DFT (r2SCAN) run on La2Y3Ru2 (C2/m, no. 12) finished: number of electrons in occupied 4d states per Ru atom = 7.5, Ru 4d-band center vs. E_F (occupied states) = -2.00 eV